When bromine at an interstitial site in cubic Co (space group Fm-3m, No. 225) (FM, other low-energy site, Br-for-Co kick-out, Br bonded to 9 Co, Co sublattice locally displaced, 0.48 Å from the nearest undistorted Co site) is calculated with RPBE (remark: not checked against measurements; the small cell strains the interstitial, raising its energy), the relative energy (above RPBE's most stable site, which has Br next to 6 Co, host Co displaced off the lattice sites; without zero-point energy) is 0.10 eV.
When interstitial He in CoSi (space group P213) (another low site, He next to 1 Co and 3 Si, 1.51 Å from the nearest ideal Co site) is calculated with r2SCAN meta-GGA (remark: not checked against measurements), the relative energy (above r2SCAN's most stable site, which has He next to 2 Co and 1 Si; without zero-point energy) is 0.17 eV.
We ran r2SCAN+rVV10 on rescaled r2SCAN geometries on interstitial Ar in TiSi2 (space group Cmcm) (another low site, Ar takes a site of Si and pushes that atom out, Ar next to 2 Ti and 7 Si, host Si displaced off the lattice sites, 0.69 Å from the nearest ideal Si site) (remark: not checked against measurements; the lowest interstitial has a host atom off its site, which may take a high barrier to reach; the small cell strains the interstitial, raising its energy) and found that its relative energy (above r2SCAN's most stable site, which has Ar next to 2 Ti and 7 Si, host Si displaced off the lattice sites; without zero-point energy) is 0.10 eV.
When phosphorus at an interstitial site in orthorhombic IrSi (space group Pnma, No. 62) (another low-energy configuration, substitutional P on the Si sublattice with the ejected Si left off-lattice, P with 6 Ir and 2 Si neighbors and 0.06 Å from the closest Si site of the perfect crystal) is calculated with r2SCAN+rVV10 on rescaled r2SCAN geometries (remark: not checked against measurements; the lowest interstitial has a host atom off its site, which may take a high barrier to reach), the relative energy (above r2SCAN's most stable site, which has P next to 6 Ir and 2 Si, host Si displaced off the lattice sites; without zero-point energy) is 0.13 eV.
When sulfur at an interstitial site in orthorhombic MoN (space group Pnma, No. 62) (another low-energy configuration, substitutional S on the N sublattice with the ejected N left off-lattice, S with 6 Mo and 6 N neighbors and 0.06 Å from the closest N site of the perfect crystal) is calculated with r2SCAN meta-GGA (remark: not checked against measurements; the small cell strains the interstitial, raising its energy), the relative energy (above r2SCAN's most stable site, which has S next to 6 Mo and 7 N, host N displaced off the lattice sites; without zero-point energy) is 0.03 eV.
When chlorine at an interstitial site in hexagonal Si2Ta (space group P6222, No. 180) (additional low-lying site, Cl located 0.87 Å from the nearest unrelaxed Si position and adjacent to 5 Si and 2 Ta, host Si relaxed away from the lattice sites) is calculated with RPBE on rescaled r2SCAN geometries (remark: not checked against measurements), the relative energy (above r2SCAN's most stable site, which has Cl next to 6 Si and 2 Ta, host Si displaced off the lattice sites; without zero-point energy) is -0.01 eV.
When sulfur at an interstitial site in cubic CTi (space group Fm-3m, No. 225) (another low-energy configuration, substitutional S on the C sublattice with the ejected C left off-lattice, S with 6 Ti and 3 C neighbors and 0.03 Å from the closest C site of the perfect crystal) is calculated with r2SCAN+rVV10 on rescaled r2SCAN geometries (remark: not checked against measurements; the lowest interstitial has a host atom off its site, which may take a high barrier to reach), the relative energy (above r2SCAN's most stable site, which has S next to 6 Ti, host C displaced off the lattice sites; without zero-point energy) is 0.11 eV.
We ran RPBE on rescaled r2SCAN geometries on carbon at an interstitial site in tetragonal IrO2 (space group P42/mnm, No. 136) (another low-energy site, C kicks out an O and takes its site, C next to 1 O, host O displaced off lattice sites, 0.46 Å from the nearest ideal O site) (remark: not checked against measurements) and found that its relative energy (above r2SCAN's most stable site, which has C next to 1 O, host O displaced off the lattice sites; without zero-point energy) is 0.27 eV.
We ran r2SCAN meta-GGA on interstitial Cl in Nb2N (space group P-31m) (another low site, Cl takes a site of N and pushes that atom out, Cl next to 6 Nb, host N displaced off the lattice sites, 0.04 Å from the nearest ideal N site) (remark: not checked against measurements; the lowest interstitial has a host atom off its site, which may take a high barrier to reach) and found that its relative energy (above r2SCAN's most stable site, which has Cl next to 6 Nb and 1 N, host N displaced off the lattice sites; without zero-point energy) is 0.01 eV.